DFT results

According to RPBE, an ordered alloy with manganese at a site fraction x = 1/16 on the ruthenium sublattice of ruthenium (space group P6$_{3}$/mmc, hexagonal) (cell formula Ru$_{15}$Mn, SG P$\bar{6}$m2, charge 0) has a lattice constant a$_{avg}$ expressed for the parent unit cell of 2.727 Å and an average lattice parameter c referred to the host unit cell of 4.307 Å.